Simulation summary

O vacancy near the amorphous SiO2/β-Ga2O3(-201) interface, 1.7 Å into the β-Ga2O3 from interface 1, total charge +2, reaction: H in the O vacancy + H on a nearby anion → the vacancy + H2 by HISS (remark: one path at one site in one model; not checked against measurements) → reverse reaction barrier 0.61 eV
amorphous InGa3Zn2O8 with an amorphous Al2O3 overlayer, Zn atom (bonded to 3 O at 1.97 to 2.19 Å and 1 Ga at 2.39 Å; 1.9 Å from the defect's centre; 0.2 Å into the amorphous InGa3Zn2O8 from the interface) at an O vacancy (charge 0; 0.2 Å into the amorphous InGa3Zn2O8 from the interface) in a stack by PBEsol ΔSCF on HSE06 geometries (remark: atoms' shifts narrowly missed their lab check; one small model of the interface) → Zn 2p chemical shift relative to the same atom in the absence of the defect -0.13 eV, Zn 2p initial-state shift referenced to the same atom without the defect 0.40 eV, final-state relaxation contribution to the Zn 2p BE shift vs. the same atom with no defect -0.53 eV
Co (cobalt) (space group P6_3/mmc), one-dimensional strain normal to (11-20), laterally clamped by DFT (PBEsol) (remark: past the first instability in PBEsol) → d(Co–Co) (most elongated Co–Co bond, tensile strain ε = 30%) 3.194 Å, d(Co–Co) (most elongated Co–Co bond, tensile strain ε = 33%) 3.268 Å, d(Co–Co) (most elongated Co–Co bond, tensile strain ε = 36%) 3.342 Å, d(Co–Co) (most elongated Co–Co bond, tensile strain ε = 39%) 3.416 Å, d(Co–Co) (most elongated Co–Co bond, tensile strain ε = 42%) 3.489 Å, d(Co–Co) (most elongated Co–Co bond, tensile strain ε = 45%) 3.563 Å
a-InGaZnO (In:Ga:Zn = 5:1:6), O atom (neighbours Zn at 2.02 Å (which has 4 O), In at 2.05 Å (4 O), In at 2.07 Å (4 O); 2.67 Å from the defect) at an O vacancy (charge +1; the missing O was bonded to 2 In and 2 Zn; nearest metals Zn at 2.1 Å, In at 2.1 Å, Zn at 2.2 Å, In at 2.3 Å and Ga at 3.7 Å) by HSE06 on r2SCAN geometries (remark: a learned potential made the glass; the structure isn't a minimum in HSE06; it may ionize in a larger cell; this form is never the stable one in HSE06) → atomic s spin population ρs in the PAW sphere 0.012 electrons, p spin population ρp inside the atom's PAW sphere 0.101 electrons
hydroxyl-terminated α-Al2O3(0001) at a bridging OH coverage of 15.3 nm⁻², C atom (in CH3AlClO3; bonded to 3 H and O) of the adsorbed product of the step O-AlMeCl* + O3 → O-AlCl(OOOMe)* (earlier: AlMe2Cl monomer binds at O-H and loses Me as CH4), coverage = 0.73/nm2 by HSE06 ΔSCF on r2SCAN+rVV10 geometries (remark: its lab check passed, but had no case like this; the product may have lower forms) → BE(C 1s) relative to E_vac of the surface prior to adsorption (single-line experimental calibration) 290.54 eV
WC (tungsten carbide) (space group P-6m2), In_{i} migration by RPBE on r2SCAN geometries (remark: not checked against measurements) → activation energy for migration within the (001) plane 1.52 eV, highest saddle-point energy along the In diffusion path relative to bulk In 15.88 eV, energy of the true interstitial relative to the lowest-energy configuration, in which it occupies a host site 1.31 eV, activation energy for migration as a true interstitial, with no stop on a host atom's site 2.94 eV
the reaction RuCp2* + H* → Ru(Cp)* + CpH* on Al/Ru-terminated RuAl(110) by harmonic transition-state theory on rev-vdW-DF2 (remark: this method missed its lab check on barriers; the path may rise further; a lower path, on which other bonds change too, may exist; only an estimate, as no saddle converged) → log10 of the forward rate constant in site⁻¹ s⁻¹ at 200 °C and unit coverages 1.5, log10 of the forward rate constant in site⁻¹ s⁻¹ at 300 °C and unit coverages 3.4, log10 of the forward rate constant in site⁻¹ s⁻¹ at 400 °C and unit coverages 4.7, log10 of the site-normalized backward rate constant in s⁻¹ at unit coverages, 300 °C -9.6
protonolysis reaction W(NH2)3F3(g) + NH3(g) → W(NH2)4F2(g) + HF(g) by PBE0-D3(BJ)//ωB97X-D3(BJ) (remark: the same calculation in ωB97M-V missed its lab check on activation energies; the saddle lies below the separated products) → enthalpy barrier at 298 K with respect to the free reactants on the singlet potential energy surface 77.9 kJ/mol
SiH2Cl2(ads) → SiH2Cl(ads) + Cl(ads) on Si-terminated PtSi(011), axes b < a < c, at an Si precoverage of 15.8 nm⁻², in-plane cell area 1.58 nm² by optB88-vdW//rev-vdW-DF2 (remark: not checked against measurements; the surface itself rearranges; the layer rearranges into a lower form than its reference; the search may have missed a lower arrangement of the layer) → reaction energy with each species adsorbed separately -1.44 eV
rutile tin dioxide (space group P4_2/mnm), osmium at the tin position, μ_tot(q = +3) = 1 μB, μ_tot(q = +2) = 0 μB by HISS (remark: such values missed their lab check) → PL FWHM (0 K, electron capture, initial charge +3) 0.48 eV
the reaction SiIN(C(CH3)(NCH3))(CH3)* → SiN(C(CH3)(NCH3))(CH3)* + I* on Ni/Si-terminated NiSi(010) (axes b < a < c) by harmonic transition-state theory on RPBE//rev-vdW-DF2 → log₁₀ of the forward rate constant kf (s⁻¹) at 200 °C 10.2, log₁₀ of the forward rate constant kf (s⁻¹) at 300 °C 10.5, log₁₀ of the forward rate constant kf (s⁻¹) at 400 °C 10.8, log10 of the site-normalized backward rate constant in s⁻¹ at unit coverages, 300 °C 5.5
beta-gallium oxide (space group C2/m), selenium at the oxygen position, neutral defect on the three-coordinate oxygen site bonded to two octahedral gallium atoms by HSE06 (partly with r2SCAN force constants) + T-matrix (remark: not checked against measurements) → ν_res, lowest resonant scattering frequency of phonons, sharp or broad, from phase shifts 3.4 THz
ZnO(10-10) (wurtzite), hydroxylated, with 3.0 terminal OH/nm², 3.0 bridging OH/nm² and 3.0 H2O/nm², surface O atom (bonded to H and 3 Zn; donating an H bond to O; 1.8 Å below the adsorbate-free surface's top heavy atom) beside reacted hexafluoroacetylacetone (enol) (split into C5HF6O2 (on Zn) and H (on O)), coverage = 0.75/nm2 by r2SCAN on r2SCAN+rVV10 geometries (remark: other products may be lower) → Bader charge on O in the ground state -1.31 e, QTAIM charge of O in the presence of the core hole, including the hole's charge -0.85 e
monoclinic hafnium oxide, sulfur at the oxygen position complexed with tantalum at the hafnium position, charge 0, spin 1/2, on the O site with 3 Hf at a mean 2.08 Å, about C1 symmetry, nucleus: O with 2 Hf at 2.06 to 2.08 Å and 1 Ta at 2.10 Å, 2.1 Å from the atom with the most spin by hybrid DFT (HSE06) → ¹⁷O Fermi contact term 2.60 MHz, anisotropic ¹⁷O hyperfine coupling constant b (A∥ = a + 2b) -4.35 MHz, net unpaired spin inside the atomic Voronoi polyhedron 0.046 electrons, p contribution to the site's PAW-sphere spin magnetisation 0.008 electrons
wurtzite BeO (space group P63mc), interstitial B, charge +3 by DFT (r2SCAN) → smallest eigenvalue of the on-site force-constant matrix of B 23.5 eV/Å², intermediate principal on-site spring constant k_mid of boron 30.4 eV/Å², on-site force constant of B along the stiffest direction 34.2 eV/Å²
Si32P4O74 model of phosphosilicate glass with one phosphorus atom per eight silicon atoms, reaction P=O + H2 → P(H)-OH of one molecule with one P=O bond, at one 1.45 Å bond picked as typical, with the attacked P bonded to O at 1.45, O at 1.57, O at 1.57 and O at 1.58 Å, and the double bond's O to 1 P, at the transition state by r2SCAN+rVV10 (remark: the glass is a bond-switching model) → imaginary frequency ν‡ with the rest of the glass network frozen 1526 1/cm, P–O separation, attacked P to the O of the double bond 1.54 Å, P–H distance (attacked atom to the molecule's attacking atom) 1.77 Å, distance between the attacking H of the molecule and the transferred H 1.05 Å, distance from the double bond's O to the transferred H 1.23 Å
HfN (space group Fm-3m), in tension along [110], other stresses relaxed by DFT (r2SCAN) (remark: this method missed its lab check; in r2SCAN an instability sets in before the peak) → theoretical tensile strength, taken at the first true-stress peak 47.9 GPa, σ_ideal/E 0.123
bare MgO(100), reaction TiCl4 → TiCl3* + Cl* (dissociative adsorption), 1.41 nm² cell by r2SCAN+rVV10 → ZPE correction to the adsorption energy of the unreacted adsorbed state 0.02 eV
a-InGaZnO (In:Ga:Zn = 1:2:1), Ga atom (bonded to 5 O; 2.51 Å from the defect) at interstitial H (charge +1; as a hydroxyl; nearest metals Zn at 2.4 Å, Ga at 2.5 Å, In at 2.7 Å, Zn at 2.8 Å and Zn at 2.9 Å) by LAK on r2SCAN geometries (remark: such values missed their lab check; a learned potential made the glass) → ⁷¹Ga quadrupole coupling C_Q (eQV_zz/h) -13.1 MHz
4H-silicon carbide, aluminum at the silicon position complexed with aluminum at the silicon position, 4H polytype, charge -1, spin 1/2, on the hexagonal site of Si and the hexagonal site of Si, about Cs symmetry, nucleus: Si with 4 C at 1.85 to 1.90 Å, 3.57 Å from the atom with the most spin, mean of 4 alike by DD-PBE0 on HSE06 geometries (remark: the isotropic part lacks core polarization) → ²⁹Si isotropic hyperfine coupling constant 8.57 MHz, ²⁹Si anisotropic hyperfine parameter b (with A∥ = a + 2b) 0.13 MHz
gas-phase dissociation Hf(NMe2)3(O2CH)⁺ → Hf(NMe2)2(O2CH) + NMe2⁺ (rearranged) by ωB97M-V//ωB97X-D3(BJ) (remark: not checked against measurements) → E_diss at 0 K 3.01 eV
PtAl2 (platinum dialuminide) (space group Fm-3m), CaF2-type lattice under a superposed triaxial tension of 2 GPa, sheared in the (001) plane in the [110] direction, other stresses relaxed, referenced to the hydrostatic state by DFT (r2SCAN) → enthalpy of deformation (1.4% strain in shear) 0.5 meV per atom, enthalpy of deformation (3.5% strain in shear) 3.3 meV per atom, enthalpy of deformation (7% strain in shear) 12.8 meV per atom, enthalpy of deformation (10.5% strain in shear) 29.1 meV per atom
pristine AlN(10-10), F atom (bonded to C; one of 2 alike) of intact adsorbed CF2, coverage = 1.08/nm2 by HSE06 ΔSCF on r2SCAN+rVV10 geometries (remark: its lab check passed, but had no case like this; at best metastable, as a reacted form is lower) → BE(F 1s) relative to E_vac of the surface prior to adsorption (single-line experimental calibration) 690.61 eV
Al(CH3)I adsorbed on Al-terminated D023-ZrAl3(110) by rev-vdW-DF2 (remark: some starts fell apart, so it may be short-lived) → minimum bond length from adsorbed-species aluminum to surface zirconium 2.81 Å, shortest bond from adsorbate Al to surface Al 2.85 Å, minimum bond length from adsorbed-species iodine to surface aluminum 2.78 Å, length of the Al–C bond in the adsorbed state 1.98 Å, length of the C–H bond in the adsorbed state 1.10 Å, length of the Al–I bond in the adsorbed state 2.80 Å